Calculated properties

Formula  System  Theory  Remark  Segregation energy from a substitutional site in bulk Mo (negative if bound) [eV]
Mn at the Σ9 (114)[1-10] symmetric tilt grain boundary in bcc Mo  substituting for Mo 2.1 Å from the boundary plane, one solute atom per 0.84 nm²  r²SCAN  this method missed its lab check  -0.03